Relaxed structures from a DFT study of Co on C's site at the 30° Shockley partial in C (Fd-3m)

They can include metastable forms and reference structures, such as a clean host or a free molecule. Learned potentials proposed many of the starting structures, and made any amorphous part.

The defect in the dipole's cell (C575Co, net moment 1 μB), relaxed in r2SCAN:
576
Lattice="13.4648 -12.3769 0.6472 12.7765 12.3769 -0.4994 0 0 10.0687" pbc="T T T"
C 7.856 5.921 -0.175
C 10.812 3.853 -0.056
C 16.618 4.384 -0.074
C 12.256 5.909 -0.054
C 16.609 5.914 -0.086
C 9.328 6.432 -0.11
C 18.054 6.433 -0.13
C 9.342 7.983 -0.092
C 9.401 1.784 -0.023
C 13.771 1.8 0.016
C 10.847 2.311 -0.016
C 15.206 2.321 -0.006
C 15.178 3.861 -0.042
C 12.266 4.368 -0.044
C 13.711 6.422 -0.05
C 13.721 7.961 -0.036
C 10.82 8.487 -0.043
C 15.171 8.471 -0.045
C 10.863 10.029 0.006
C 15.196 10.01 -0.01
C 12.337 10.545 0.031
C 8.116 -0.292 0.134
C 12.394 -0.262 0.088
C 16.709 -0.249 0.106
C 9.507 0.238 0.077
C 13.824 0.256 0.072
C 8.142 -1.854 0.206
C 16.818 -1.799 0.189
C 18.373 -4.368 0.315
C 6.736 -3.942 0.31
C 6.735 -2.455 0.302
C 5.28 -4.429 0.372
C 19.849 -3.835 0.387
C 19.837 -2.267 0.375
C 3.854 -1.859 0.466
C 21.371 -1.77 0.596
C 3.889 -0.281 0.558
C 2.509 0.251 0.621
C 2.632 1.816 0.74
C 25.892 -0.263 0.761
C 21.504 -0.219 0.848
C 24.478 0.266 0.796
C 4.132 2.317 0.804
C 4.162 3.863 0.864
C 21.668 2.384 0.984
C 21.682 3.91 1.002
C 5.644 4.359 0.979
C 7.121 6.445 1.047
C 20.225 1.905 1.11
C 8.607 3.844 1.14
C 18.782 4.419 1.112
C 18.779 5.935 1.107
C 6.027 -0.436 1.2
C 7.183 1.746 1.155
C 8.638 2.296 1.188
C 17.365 2.345 1.212
C 13.001 3.855 1.226
C 17.345 3.882 1.175
C 10.07 4.366 1.179
C 14.447 4.371 1.216
C 10.062 5.914 1.168
C 14.437 5.909 1.205
C 11.527 6.425 1.199
C 15.884 6.423 1.185
C 11.54 7.968 1.216
C 15.89 7.955 1.193
C 13.004 8.479 1.233
C 14.558 -0.257 1.349
C 18.871 -0.213 1.347
C 11.654 0.252 1.337
C 15.976 0.264 1.331
C 11.591 1.796 1.269
C 15.937 1.812 1.259
C 13.032 2.314 1.262
C 13.041 10.022 1.274
C 14.498 10.537 1.277
C 11.756 -10.541 1.378
C 13.211 -10.027 1.382
C 13.241 -8.485 1.427
C 14.703 -7.975 1.445
C 13.23 -3.861 1.444
C 13.193 -2.32 1.413
C 10.286 -1.815 1.419
C 14.631 -1.803 1.409
C 10.225 -0.271 1.362
C 7.347 0.203 1.351
C 20.204 0.431 1.447
C 10.351 -7.96 1.466
C 10.353 -6.428 1.478
C 14.711 -6.432 1.466
C 11.8 -5.914 1.459
C 16.175 -5.921 1.499
C 11.786 -4.377 1.452
C 16.163 -4.374 1.491
C 8.886 -3.882 1.495
C 17.625 -3.853 1.534
C 8.86 -2.345 1.464
C 17.588 -2.307 1.492
C 6.01 -1.909 1.549
C 19.046 -1.756 1.527
C 19.117 -6.453 1.622
C 7.455 -5.935 1.558
C 7.45 -4.416 1.554
C 20.594 -4.366 1.69
C 4.558 -3.915 1.655
C 4.574 -2.393 1.67
C 22.079 -3.869 1.798
C 4.741 0.213 1.792
C 22.111 -2.322 1.853
C 23.617 -1.82 1.915
C 1.792 -0.271 1.86
C 0.377 0.258 1.895
C 23.746 -0.256 2.028
C 22.358 0.276 2.084
C 4.867 1.766 2.058
C 22.392 1.854 2.185
C 6.386 2.248 2.304
C 6.385 3.824 2.287
C 20.959 4.424 2.287
C 7.857 5.919 2.342
C 19.503 2.451 2.359
C 19.501 3.939 2.351
C 7.858 4.356 2.358
C 16.619 4.385 2.443
C 16.61 5.916 2.431
C 9.328 6.431 2.407
C 18.055 6.436 2.388
C 9.342 7.983 2.424
C 9.393 1.783 2.498
C 13.772 1.801 2.534
C 18.092 1.851 2.467
C 10.843 2.309 2.504
C 15.207 2.322 2.512
C 10.81 3.852 2.462
C 15.178 3.862 2.476
C 12.265 4.368 2.474
C 12.256 5.909 2.464
C 13.712 6.422 2.468
C 13.723 7.963 2.481
C 10.818 8.487 2.473
C 15.177 8.474 2.471
C 10.858 10.03 2.521
C 15.21 10.015 2.505
C 12.332 10.545 2.547
C 13.919 -10.55 2.626
C 12.397 -0.261 2.607
C 16.718 -0.244 2.606
C 9.467 0.24 2.608
C 13.825 0.257 2.591
C 18.116 0.286 2.554
C 11.052 -10.016 2.663
C 15.39 -10.035 2.653
C 11.072 -8.476 2.703
C 15.426 -8.492 2.705
C 12.522 -7.967 2.696
C 12.528 -6.427 2.713
C 9.628 -5.918 2.75
C 13.981 -5.915 2.719
C 9.616 -4.387 2.741
C 13.968 -4.374 2.713
C 11.055 -3.865 2.711
C 15.421 -3.859 2.727
C 11.022 -2.326 2.68
C 15.382 -2.317 2.691
C 8.119 -1.835 2.728
C 12.456 -1.806 2.659
C 16.827 -1.79 2.701
C 8.024 -0.3 2.662
C 16.9 -7.988 2.756
C 8.183 -6.437 2.791
C 16.911 -6.437 2.776
C 18.382 -5.925 2.844
C 18.379 -4.363 2.83
C 6.716 -3.898 2.832
C 6.702 -2.353 2.823
C 5.277 -4.418 2.891
C 19.856 -3.833 2.898
C 19.858 -2.265 2.88
C 3.889 -1.859 2.98
C 21.4 -1.78 3.103
C 3.995 -0.301 3.062
C 2.558 0.246 3.12
C 20.272 0.431 3.18
C 25.881 -0.263 3.28
C 21.593 -0.224 3.301
C 24.464 0.266 3.312
C 2.644 1.811 3.251
C 4.137 2.31 3.316
C 4.165 3.861 3.378
C 20.257 1.906 3.532
C 21.682 2.395 3.481
C 21.688 3.915 3.514
C 5.646 4.358 3.495
C 18.785 4.419 3.632
C 18.78 5.936 3.627
C 7.121 6.447 3.564
C 7.161 1.739 3.683
C 8.631 2.29 3.708
C 17.37 2.345 3.728
C 8.603 3.842 3.659
C 13.001 3.855 3.743
C 17.348 3.882 3.694
C 10.068 4.364 3.697
C 14.447 4.371 3.734
C 10.062 5.913 3.685
C 14.437 5.908 3.722
C 11.527 6.424 3.716
C 15.883 6.423 3.702
C 11.541 7.968 3.732
C 15.888 7.953 3.712
C 13.005 8.479 3.748
C 18.964 -0.203 3.774
C 11.657 0.252 3.847
C 15.993 0.266 3.842
C 11.592 1.796 3.785
C 15.943 1.812 3.776
C 13.033 2.314 3.779
C 13.043 10.022 3.787
C 14.501 10.537 3.789
C 11.754 -10.542 3.896
C 13.21 -10.026 3.9
C 13.241 -8.484 3.944
C 13.196 -2.319 3.93
C 10.287 -1.815 3.931
C 14.637 -1.801 3.925
C 10.232 -0.27 3.871
C 14.567 -0.256 3.865
C 7.271 0.202 3.936
C 10.354 -7.957 3.981
C 14.703 -7.973 3.963
C 10.355 -6.426 3.994
C 14.713 -6.429 3.983
C 11.801 -5.913 3.977
C 16.177 -5.918 4.016
C 11.787 -4.375 3.969
C 16.168 -4.369 4.007
C 8.886 -3.882 4.006
C 13.232 -3.86 3.961
C 17.634 -3.846 4.047
C 8.862 -2.345 3.976
C 17.604 -2.295 4.001
C 19.077 -1.742 4.025
C 19.119 -6.451 4.138
C 7.456 -5.935 4.066
C 7.451 -4.416 4.061
C 20.596 -4.363 4.207
C 4.553 -3.918 4.178
C 4.564 -2.399 4.207
C 5.984 -1.905 4.16
C 22.08 -3.868 4.316
C 22.114 -2.32 4.371
C 23.613 -1.818 4.434
C 1.803 -0.272 4.364
C 4.662 0.22 4.376
C 0.387 0.258 4.397
C 5.972 -0.433 4.524
C 23.719 -0.252 4.549
C 22.295 0.289 4.591
C 4.846 1.776 4.587
C 22.37 1.853 4.699
C 6.379 2.26 4.824
C 6.382 3.828 4.806
C 20.963 4.418 4.801
C 19.536 2.372 4.857
C 19.519 3.904 4.857
C 7.857 4.358 4.876
C 7.856 5.922 4.86
C 16.61 5.915 4.948
C 9.329 6.432 4.924
C 18.054 6.434 4.904
C 9.343 7.982 4.94
C 18.195 0.302 5.037
C 9.401 1.784 5.013
C 18.117 1.838 4.973
C 10.847 2.311 5.02
C 15.209 2.321 5.027
C 10.812 3.853 4.979
C 15.179 3.861 4.993
C 12.266 4.369 4.991
C 16.619 4.384 4.959
C 12.256 5.91 4.981
C 13.711 6.422 4.985
C 13.72 7.962 4.998
C 10.821 8.487 4.989
C 15.171 8.471 4.989
C 10.865 10.029 5.035
C 15.196 10.01 5.025
C 13.923 -10.55 5.139
C 12.396 -0.262 5.124
C 16.761 -0.242 5.1
C 9.507 0.238 5.112
C 13.828 0.257 5.106
C 13.773 1.801 5.05
C 12.339 10.546 5.06
C 11.045 -10.019 5.179
C 15.393 -10.036 5.167
C 11.069 -8.477 5.22
C 15.427 -8.492 5.22
C 12.522 -7.967 5.213
C 12.528 -6.427 5.23
C 13.982 -5.914 5.236
C 13.97 -4.372 5.229
C 11.054 -3.864 5.228
C 15.425 -3.856 5.242
C 11.021 -2.325 5.197
C 15.389 -2.313 5.204
C 8.142 -1.854 5.24
C 12.456 -1.805 5.176
C 16.841 -1.786 5.21
C 8.116 -0.292 5.169
C 16.901 -7.989 5.271
C 8.182 -6.435 5.308
C 16.912 -6.436 5.292
C 9.627 -5.918 5.267
C 9.614 -4.386 5.258
C 18.381 -4.359 5.346
C 6.736 -3.941 5.345
C 6.735 -2.455 5.336
C 18.383 -5.924 5.36
C 5.28 -4.428 5.407
C 19.856 -3.828 5.415
C 19.86 -2.254 5.396
C 3.853 -1.859 5.501
C 21.393 -1.775 5.622
C 3.888 -0.281 5.592
C 2.509 0.251 5.654
C 25.896 -0.262 5.785
C 21.56 -0.224 5.829
C 24.487 0.267 5.813
C 2.632 1.816 5.774
C 4.132 2.318 5.838
C 4.162 3.864 5.898
C 21.679 2.39 6.008
C 21.687 3.912 6.033
C 5.644 4.36 6.013
C 20.246 1.906 6.101
C 18.787 4.415 6.14
C 18.782 5.933 6.138
C 7.12 6.45 6.082
C 6.027 -0.436 6.235
C 20.268 0.427 6.247
C 7.183 1.746 6.19
C 8.638 2.296 6.223
C 17.376 2.343 6.239
C 8.607 3.845 6.175
C 17.351 3.88 6.205
C 10.07 4.367 6.214
C 10.062 5.915 6.203
C 14.437 5.908 6.24
C 11.527 6.426 6.234
C 15.885 6.423 6.219
C 15.89 7.955 6.228
C 18.925 -0.206 6.317
C 16.01 0.267 6.35
C 11.592 1.796 6.304
C 15.949 1.812 6.288
C 13.034 2.314 6.296
C 13.002 3.855 6.261
C 14.448 4.371 6.251
C 11.54 7.97 6.25
C 13.003 8.48 6.267
C 13.04 10.023 6.308
C 14.497 10.538 6.311
C 11.759 -10.54 6.408
C 13.212 -10.026 6.415
C 13.198 -2.318 6.445
C 14.64 -1.8 6.439
C 10.226 -0.271 6.397
C 14.577 -0.257 6.375
C 7.347 0.203 6.386
C 11.656 0.252 6.371
C 13.242 -8.484 6.46
C 10.354 -7.958 6.499
C 14.704 -7.974 6.479
C 10.355 -6.426 6.511
C 14.713 -6.43 6.499
C 11.801 -5.913 6.493
C 16.177 -5.919 6.532
C 11.787 -4.375 6.486
C 16.166 -4.371 6.523
C 8.886 -3.882 6.529
C 13.233 -3.859 6.477
C 8.861 -2.345 6.499
C 17.597 -2.299 6.517
C 10.287 -1.815 6.453
C 19.057 -1.748 6.544
C 7.456 -5.936 6.591
C 7.451 -4.417 6.588
C 17.63 -3.848 6.564
C 6.01 -1.909 6.583
C 19.118 -6.45 6.656
C 20.595 -4.357 6.724
C 4.558 -3.916 6.69
C 4.574 -2.393 6.705
C 22.082 -3.868 6.831
C 4.74 0.214 6.827
C 22.123 -2.326 6.882
C 23.629 -1.818 6.944
C 1.79 -0.27 6.894
C 0.375 0.26 6.928
C 23.779 -0.252 7.045
C 22.4 0.281 7.087
C 4.867 1.766 7.093
C 22.395 1.856 7.215
C 6.386 2.248 7.338
C 6.385 3.825 7.322
C 20.962 4.422 7.32
C 19.512 2.438 7.392
C 19.505 3.936 7.378
C 7.858 4.357 7.393
C 7.856 5.922 7.377
C 9.328 6.433 7.443
C 18.057 6.432 7.421
C 9.393 1.783 7.532
C 18.095 1.858 7.501
C 10.844 2.309 7.538
C 15.212 2.32 7.544
C 10.811 3.852 7.496
C 15.181 3.86 7.509
C 12.266 4.368 7.508
C 16.622 4.382 7.477
C 12.256 5.91 7.498
C 16.611 5.914 7.465
C 13.712 6.423 7.502
C 9.341 7.986 7.46
C 13.722 7.963 7.515
C 10.818 8.489 7.51
C 15.176 8.474 7.506
C 15.209 10.015 7.54
C 12.402 -0.261 7.638
C 16.737 -0.247 7.634
C 9.467 0.24 7.642
C 13.834 0.257 7.62
C 18.142 0.311 7.593
C 13.776 1.8 7.566
C 10.86 10.034 7.558
C 12.332 10.547 7.584
C 13.918 -10.549 7.66
C 11.053 -10.012 7.697
C 15.389 -10.035 7.687
C 11.073 -8.474 7.737
C 15.425 -8.492 7.739
C 12.523 -7.966 7.73
C 12.528 -6.426 7.747
C 13.968 -4.374 7.745
C 11.056 -3.865 7.744
C 11.024 -2.325 7.713
C 15.384 -2.316 7.721
C 12.458 -1.805 7.692
C 16.832 -1.795 7.732
C 8.024 -0.301 7.696
C 16.9 -7.988 7.789
C 8.184 -6.438 7.825
C 16.91 -6.437 7.81
C 9.628 -5.918 7.784
C 13.981 -5.915 7.753
C 9.617 -4.387 7.775
C 15.421 -3.86 7.76
C 8.119 -1.835 7.762
C 18.382 -5.924 7.877
C 5.277 -4.42 7.925
C 18.376 -4.361 7.864
C 6.717 -3.9 7.866
C 19.854 -3.824 7.935
C 6.702 -2.354 7.857
C 19.837 -2.243 7.921
C 3.888 -1.859 8.015
C 21.439 -1.774 8.14
C 3.993 -0.301 8.097
Co 20.153 0.229 8.119
C 2.556 0.246 8.155
C 21.769 -0.261 8.328
C 25.881 -0.261 8.319
C 2.643 1.811 8.286
C 24.467 0.269 8.351
C 4.136 2.31 8.35
C 4.165 3.861 8.412
C 21.674 2.391 8.524
C 5.645 4.358 8.529
C 20.238 1.965 8.607
C 21.69 3.917 8.551
C 7.12 6.449 8.598
C 7.161 1.739 8.717
C 8.631 2.29 8.742
C 8.603 3.842 8.692
C 17.348 3.879 8.73
C 10.068 4.365 8.731
C 18.786 4.411 8.668
C 10.061 5.913 8.72
C 18.781 5.931 8.662
C 15.884 6.422 8.736
C 15.888 7.952 8.746
C 11.593 1.796 8.818
C 15.943 1.811 8.811
C 13.035 2.313 8.812
C 17.369 2.342 8.768
C 13.002 3.855 8.777
C 14.448 4.37 8.767
C 14.437 5.908 8.756
C 11.527 6.425 8.75
C 11.54 7.969 8.767
C 13.004 8.48 8.783
C 13.042 10.023 8.823
C 14.5 10.537 8.824
C 11.752 -10.54 8.932
C 13.209 -10.026 8.935
C 10.233 -0.27 8.904
C 14.569 -0.258 8.897
C 11.659 0.252 8.879
C 15.995 0.265 8.881
C 13.24 -8.484 8.979
C 10.354 -7.956 9.016
C 14.702 -7.975 8.997
C 10.355 -6.426 9.029
C 14.71 -6.433 9.017
C 11.801 -5.913 9.011
C 11.787 -4.375 9.003
C 16.159 -4.38 9.042
C 8.886 -3.883 9.04
C 13.232 -3.86 8.995
C 8.862 -2.345 9.01
C 13.196 -2.319 8.963
C 17.572 -2.331 9.046
C 10.288 -1.816 8.965
C 14.636 -1.802 8.958
C 18.764 -0.293 8.996
C 7.271 0.202 8.97
C 7.456 -5.938 9.101
C 16.172 -5.923 9.05
C 7.451 -4.418 9.095
C 17.617 -3.864 9.085
C 19.024 -1.781 9.102
C 19.117 -6.451 9.173
C 20.592 -4.358 9.244
C 4.554 -3.919 9.212
C 4.564 -2.4 9.241
C 5.984 -1.906 9.194
C 22.077 -3.865 9.355
C 22.114 -2.317 9.418
C 1.801 -0.271 9.401
C 4.661 0.22 9.41
C 0.384 0.259 9.436
C 23.615 -1.816 9.48
C 5.972 -0.433 9.558
C 23.725 -0.249 9.612
C 4.845 1.775 9.622
C 22.295 0.297 9.653
C 22.366 1.854 9.74
C 6.382 3.828 9.84
C 20.959 4.415 9.84
C 6.379 2.26 9.859
C 19.523 2.361 9.919
C 19.511 3.904 9.908
C 7.857 4.357 9.91
C 18.098 1.831 10.025
C 13.921 -10.55 10.175
C 11.041 -10.018 10.218
C 15.392 -10.037 10.202
C 12.52 -7.968 10.248
C 11.02 -2.325 10.231
C 15.377 -2.321 10.244
C 12.454 -1.806 10.21
C 18.124 0.283 10.156
C 11.068 -8.478 10.256
C 15.426 -8.494 10.254
C 16.9 -7.991 10.306
C 8.18 -6.437 10.344
C 12.527 -6.428 10.265
C 16.909 -6.44 10.327
C 9.626 -5.919 10.301
C 13.98 -5.917 10.271
C 9.614 -4.386 10.293
C 13.966 -4.376 10.264
C 11.053 -3.865 10.262
C 15.417 -3.863 10.279
C 18.38 -5.928 10.396
